Calculated properties

[r2SCAN] NiZr₃O (Cmcm): formation energy from the elements = -1.4 eV per atom